Calculated properties

| Compound | Symmetry | Case | Method | Result | measured |
|---|---|---|---|---|---|
| TiHf2NbSi4 | Pmmm | - | WC | density of states N(E) averaged over approximately EF ± 0.2 eV 0.519 states/eV per atom | - |
| Si₃CGe₂ | P3m1 | under 8 GPa pressure | LDA | density of states N(E) averaged over approximately EF ± 0.2 eV 0.183 states/eV per atom | - |
| GaB₂N₂Sb | P3m1 | - | LAK | density of states N(E) averaged over approximately EF ± 0.2 eV 0.130 states/eV per atom | - |
| L1₁-ordered PtCu | - | +2% strain applied along the [0001] axis | LDA | density of states N(E) averaged over approximately EF ± 0.2 eV 0.388 states/eV per atom; average Fermi velocity 8.100 10⁵ m/s; strain-induced change in total energy 5.264 meV per atom; longitudinal stress in uniaxial tension (+) or compression (−) 6.277 GPa | - |
| HfTaNbN₃ | I4mm | - | PBE | density of states N(E) averaged over approximately EF ± 0.2 eV 0.348 states/eV per atom | - |
| ZrW₂N₃ | I4/mmm | - | PBE | density of states N(E) averaged over approximately EF ± 0.2 eV 0.516 states/eV per atom | - |
| CsCl-type NiAl | - | under 12 GPa pressure | PBE | density of states N(E) averaged over approximately EF ± 0.2 eV 0.389 states/eV per atom; average Fermi velocity 7.613 10⁵ m/s | - |
| hcp Ni | - | - | r2SCAN | density of states N(E) averaged over approximately EF ± 0.2 eV 1.496 states/eV per atom; average Fermi velocity 2.604 10⁵ m/s; degree of spin polarisation around EF -80.68 %; largest atomic spin magnetic moment 0.696 μB | Ni (fcc, Fm-3m): ordered moment 0.6 μB (for Ni, 0 K, neutron diffraction) |
| Ir₂NiSi₆ | I4/mmm | - | AM05 | density of states N(E) averaged over approximately EF ± 0.2 eV 0.271 states/eV per atom | - |
| CaCu5-type YCo₅ | - | - | PBE | density of states N(E) averaged over approximately EF ± 0.2 eV 1.516 states/eV per atom; degree of spin polarisation around EF -77.24 %; largest atomic spin magnetic moment 1.526 μB | ordered moment 1.77 μB (CaCu5 type, for Co, 2c site, neutron diffraction) |
| NbSe2 | - | sheet, +2.4% uniaxial strain in its plane, at right angles to a shortest lattice vector, other dimensions held | PBEsol | density of states N(E) averaged over approximately EF ± 0.2 eV 0.883 states/eV per atom; strain-induced change in total energy 4.855 meV per atom; uniaxial stress as force per unit width (positive for tension) 2.157 N/m | - |
| VNiSi | F-43m | - | PBE+SOC | density of states N(E) averaged over approximately EF ± 0.2 eV 1.340 states/eV per atom; average Fermi velocity 1.334 10⁵ m/s; largest atomic spin magnetic moment 0.738 μB | - |
| CaLaTa₂O₆ | Fm3̄m | - | optB88-vdW | density of states N(E) averaged over approximately EF ± 0.2 eV 0.349 states/eV per atom | - |
| Mn₃GeC | Pm3̄m | - | r2SCAN | density of states N(E) averaged over approximately EF ± 0.2 eV 0.937 states/eV per atom; degree of spin polarisation around EF -29.96 %; largest atomic spin magnetic moment 2.689 μB | - |
| CaF2-type CoSi₂ | - | +1.5% (001) biaxial strain | PBEsol | density of states N(E) averaged over approximately EF ± 0.2 eV 0.350 states/eV per atom; average Fermi velocity 7.301 10⁵ m/s; strain-induced change in total energy 3.939 meV per atom; average of the two in-plane principal stresses (tension taken as positive) 3.415 GPa | - |
| YNiO3 | R-3c | on the lattice of LaNiO3 | PBE | density of states N(E) averaged over approximately EF ± 0.2 eV 0.294 states/eV per atom; degree of spin polarisation around EF -17.50 %; largest atomic spin magnetic moment 0.623 μB | unstrained YNiO3 (phase not stated): ordered moment 0.7 μB (for Ni, Ni4+ site, contracted octahedra, neutron diffraction) |